Computed values

We ran r2SCAN meta-GGA on Yb2AmNbO6 (Pc) and found that its DOS at the Fermi level (SOC included) is 1.04 per eV per atom.